Computed values

Q: What does PET-OMat-S+D3(BJ) (machine-learned potential) give for monoclinic As1 F6 N1 S2 [C2/m, No. 12] (at 0.5 GPa)?
A: The lowest zone-center optical phonon frequency (negative if imaginary) is 45.90 cm⁻¹.

Task: estimate the r²SCAN result for monoclinic Mo3 Nb1 Ta1 W1 [Pm, No. 6].
Answer: heat of formation -0.14 eV/atom

Q: What does PET-OMAD-S (machine-learned potential) give for Ag2GaScS4 [I-4]?
A: The heat of formation is -0.81 eV/atom.

Q: What does HSE give for AgZnAlTe3 [Cm]?
A: The lowest zone-center optical phonon frequency (negative if imaginary) is 37.79 cm⁻¹.